Computed values

cubic CaF₂, interstitial nitrogen diffusion, path: the lowest for long-range travel, charge -1 by r²SCAN (remark: a rival form or path lies close; the supercell may bias an open shell's anisotropy; not checked against measurements) -> lowest slope of migration energy vs. tensile biaxial strain in the (001) plane among hop orientations -52 meV/%, highest slope of migration energy vs. tensile biaxial strain in the (001) plane among hop orientations -35 meV/%, (∂E_m/∂ε)_min over orientations, uniaxial stress along [110], tension positive -32 meV/%, upper limit over orientations of the slope of hopping barrier versus tensile strain, uniaxial loading along [110] 6 meV/%
θ-Al2O3 (C2/m), Cr migration by the interstitial mechanism, path: the lowest for long-range travel along one line, charge 0 by PBEsol (remark: a rival form or path lies close; the supercell may bias an open shell's anisotropy; not checked against measurements) -> ∂E_m/∂ε_biax in the (001) plane, tensile strain positive 22 meV/%, change in migration barrier per unit tensile strain, uniaxial stress along [100] 1 meV/%